Simulation summary

Calculations on the gas-phase oxidative addition PtCl2(CO) + HF → PtHCl2F(CO) with PW6B95-D3(BJ)//ωB97X-D3(BJ) (remark: the same calculation in ωB97M-V missed its lab check on activation energies) yield an activation enthalpy at 298 K (from separated reactants, singlet path) of 114.8 kJ/mol. Calculations on an O atom (of a hydroxyl; neighbours In at 2.14 Å (which has 5 O), In at 2.30 Å (5 O), In at 2.34 Å (5 O); H at 0.991 Å; 0.99 Å from the defect) at an O vacancy holding two H (charge +2; as one H on metal and a hydroxyl; the missing O was bonded to 4 In; nearest metals In at 2.1 Å, In at 2.3 Å, In at 2.5 Å, In at 2.6 Å and Ga at 3.3 Å) in amorphous oxide with a metal composition of In:Ga:Zn = 4:1:1 with LAK ΔSCF on r2SCAN geometries (remark: a learned potential made the glass; without the cell's charged background, about 0.2 eV higher per unit of positive charge) yield a core-level O 1s binding-energy shift (relative to its element's mean in the defect-free film) of 1.89 eV. With r2SCAN+rVV10, we obtain for the etch step Cl(g) → Cl (on the site's own Si), with the surface's Si-Si parted (the first reaction of Cl• near the Si-Si chain bond of (*Si)(*SiH)2SiCl) on Si(110) with one H on each top Si atom (1.25 nm² cell) (remark: not checked against measurements; without the halogen atom's spin-orbit coupling) a reaction energy (from the separated reactants to the product) of -1.73 eV. With HSE06 (partly with r2SCAN force constants) + T-matrix, we obtain for interstitial Mg in α-Al2O3 [R-3c] (charge +2) (remark: not checked against measurements; the defect's scattering is probably a little low; a charged defect's resonance can depend on the cell's size) a lowest resonant phonon-scattering frequency (sharp or broad, from the scattering phase shifts) of 7.3 THz.